First-principles data

Formula; Symmetry; Method; Volume [Å³ per atom]
AuPd2Ba; R-3m, rhombohedral; r²SCAN; 21.3
Ti4Cu2Ga5; P2/m; r²SCAN; 15.0
Pd7Ca3Si4; C2/m, monoclinic; r²SCAN; 17.1
Sn4Rh2Sm; Pnma, orthorhombic; r²SCAN; 21.2
AlMnKH6; P-6m2, hexagonal; r²SCAN; 10.3
Al2Ga6Sc; P2_1/c, monoclinic; r²SCAN; 17.8
Rb2CuMnBr6; I4/mmm; r2SCAN+U+rVV10; 28.7
Zr(HPO4)2·H2O; P2_1/c, monoclinic; r2SCAN+rVV10; 10.7
Ni2Sr3Ge4; C2/m, monoclinic; r²SCAN; 23.2
InAgLa2S5; Cmc2_1, orthorhombic; r²SCAN; 22.7
CoNi2AuAl4; R-3m; r²SCAN; 12.8
In2Hf4BN; P-3m1, trigonal; r²SCAN; 17.8
NbULiO6; P2_1/c, monoclinic; r²SCAN; 13.6
Cu3YCa; Cmcm, orthorhombic; r²SCAN; 20.4
aluminum phosphide; P4_2/mnm, tetragonal; r²SCAN; 21.5
SnAgLi2F8; Cmmm, orthorhombic; r²SCAN; 12.2
ZrMn2F8; C2/m, monoclinic; r2SCAN+U; 13.2
Ag2La; Imma, orthorhombic; r²SCAN; 24.4
RhZnSr2O6; P2_1/c, monoclinic; r²SCAN; 12.2
Pd4Zr2HfSb4; I-42m, tetragonal; r²SCAN; 22.8
Ni9Mn2Zr; P4/mmm, tetragonal; r²SCAN; 11.8
NiNbRbS3; P2_1/m, monoclinic; r²SCAN; 21.6
Ba3MgIr2O9; P-3m1; r²SCAN; 13.2
Pu3As2O2; C2/m, monoclinic; r²SCAN; 20.2
CmS; Fm-3m; r²SCAN; 22.3
MnNaSeS; Pmmn, orthorhombic; r²SCAN; 20.3
Sr6Rh2Sn; Immm; r²SCAN; 33.8
RuMnAs2; Pmn2_1, orthorhombic; r²SCAN; 15.7
SrKSbS4; P2_1/m, monoclinic; r2SCAN+rVV10; 28.5
LiBrF4; C2/c, monoclinic; r²SCAN; 14.0
NaBaIrH6; F-43m; r²SCAN; 13.1
ordered SnTe0.25Se0.75; Pm, monoclinic; r2SCAN+rVV10; 28.4